Formula; Space group; Theory; Mean electron velocity over the first 50 nm of travel (E = 20 kV/cm) [10⁷ cm/s]; Electron drift velocity at 20 kV/cm [10⁷ cm/s]
orthorhombic SrLuCuSe₃; Cmcm, No. 63; ensemble Monte Carlo (on r2SCAN's valleys corrected by HSE06); 0.17; 0.179